According to r2SCAN, Mo1 Se6 Sn1 Zr1 in P3m1 (remark: doubtful: it includes the strain energy of another functional's geometry) has an E$_{f}$ of -0.8 eV per atom.

At the SevenNet-l3i5 (machine-learned potential) level, ordered MnS$_{0.25}$Se$_{0.5}$Te$_{0.25}$ in Pmm2 (at 2 GPa) shows a mean atomic volume of 25 Å³/atom.